| Compound | Space group | Functional | Nearest neighbours (Ge–F) [Å] | Nearest neighbours (Mn–F) [Å] |
|---|---|---|---|---|
| MnGeF6 | P2_1/c | r2SCAN+U | 1.80 | 2.11 |